{"compound": "transition state in the aqueous cleavage of the Ge-Si bond of GeH3-SiH3 (a cluster model of SiGe) by HF with H3O⁺", "system": "3 further explicit waters, etchant at 1 mol/L, its parts already together, direct path with no adduct; at this point: Ge-F forms, Ge-Si breaks and 3 H transfers", "method": "ωB97M-V/SMD//B3LYP-D4", "Wiberg bond index of the Ge–Si bond to the leaving group": 0.31, "IAO partial charge of the central Ge [e]": 0.73, "IAO partial charge of the leaving silicon atom [e]": 0.02, "Wiberg bond index of the forming Ge–F bond": 0.42}
{"compound": "INT1 for F⁻-mediated Ge–Si bond cleavage in Ge(SiH3)(OH)F–SiH3 (SiGe cluster model) in water", "system": "3 further explicit waters, etchant at 1 mol/L, associative path; at this point: adduct", "method": "ωB97M-V/SMD//B3LYP-D4", "Wiberg bond index of the Ge–Si bond to the leaving group": 0.94, "IAO partial charge of the central Ge [e]": 0.92, "IAO partial charge of the leaving silicon atom [e]": 0.42}